Calculated properties

| formula | system | method | remark | initial-state contribution to the Zn 1s binding energy shift from the average over Zn atoms in the defect-free film [eV] | change in the atom's initial-state Zn 1s binding energy on introducing the defect [eV] |
|---|---|---|---|---|---|
| amorphous oxide with a metal composition of In:Ga:Zn = 5:1:6 | Zn atom (bonded to 4 O; 3.58 Å from the defect) at an O vacancy holding one H (charge -1; as H on metal; the missing O was bonded to 1 In, 1 Ga and 2 Zn; nearest metals Zn at 2.0 Å, In at 2.1 Å, Zn at 2.3 Å, Ga at 2.4 Å and Zn at 2.9 Å) | r²SCAN | not checked against measurements; a learned potential made the glass; it may ionize in a larger cell; metals trap two of the electrons, and in HSE06 such forms are almost never as stable as charge +1; without the cell's charged background, about 0.2 eV higher per unit of positive charge; with the core hole its sign may differ | -0.04 | 0.28 |
| amorphous InGaZnO4 (a-InGaZnO4) | Zn atom (bonded to 4 O; 3.17 Å from the defect) at an O vacancy (charge +2; the missing O was bonded to 2 In and 2 Zn; nearest metals Zn at 2.0 Å, In at 2.2 Å, In at 2.5 Å, Zn at 2.6 Å and Ga at 3.1 Å) | r²SCAN | not checked against measurements; a learned potential made the glass; includes a lasting rearrangement of the glass; without the cell's charged background, about 0.2 eV higher per unit of positive charge; with the core hole its sign may differ | 0.50 | 0.15 |